Computed values

Mg$_{2}$TiSnO$_{6}$ (space group R3)
functional: r2SCAN
nearest neighbours (Ti–O): 1.90 Å
nearest neighbours (Mg–O): 2.01 Å
nearest neighbours (Sn–O): 2.01 Å

Sc$_{6}$RhIn$_{5}$ (space group Cmmm)
functional: r2SCAN
electrons per atom (filled shells, In 5p): 2.5
band centre from the Fermi level (filled shells, In 5p): -2.82 eV

Ca$_{3}$Pd$_{7}$Au$_{2}$ (space group R$\bar{3}$m)
functional: r2SCAN
plasma frequency: 3.28 eV
rms Fermi velocity: 4.04 ×10⁵ m/s
resistivity times mean free path: 20.0 ×10⁻¹⁶ Ω m²
lowest plasma frequency: 3.03 eV
highest plasma frequency: 3.40 eV
resistivity times mean free path along best axis: 19.1 ×10⁻¹⁶ Ω m²

MgHfIr$_{2}$ (space group P4/mmm)
functional: r2SCAN
states at Fermi level with spin-orbit coupling: 0.09 per eV per atom
cohesive energy with spin-orbit coupling: 5.98 eV/atom